First-principles data

NaCa5MgNi3O12 (space group C2) | r²SCAN | mean atomic volume 11 A^3/atom
YSc4N5 (space group I4/m) | r²SCAN | mean atomic volume 12 A^3/atom
Mg3IrO6 (space group R-3) | r²SCAN | mean atomic volume 10 A^3/atom
Tl2HgS4 (space group I-4) | r2SCAN+rVV10 | mean atomic volume 26 A^3/atom
MgSnSiO5 (space group Pnma) | r2SCAN+rVV10 | mean atomic volume 12 A^3/atom
CrMo2BO6 (space group Pnma) | r2SCAN+U | mean atomic volume 10 A^3/atom
YCuAlP (space group Pmmn) | r2SCAN+rVV10 | mean atomic volume 19 A^3/atom
NbCrP3 (space group Cmc21) | r2SCAN+rVV10 | mean atomic volume 15 A^3/atom
Y3CuO5 (space group C2/m) | r²SCAN | mean atomic volume 16 A^3/atom
Cu5AlSi (space group P21/m) | r²SCAN | mean atomic volume 12 A^3/atom
CaAs2Se4 (space group P41212) | r²SCAN | mean atomic volume 29 A^3/atom
ZnAlGeN3 (space group R-3m) | r²SCAN | mean atomic volume 10 A^3/atom